DFT results

| formula | symmetry | theory | ΔH_f [eV/atom] |
|---|---|---|---|
| HfPdAgZn | F-43m | r²SCAN | -0.32 |